InGa₅N₆ [No. 157]; DFT-PBE (remark: doubtful: it includes the strain energy of another functional's geometry); E_mix (ref. InN and GaN, both P63mc): 12.92 meV/atom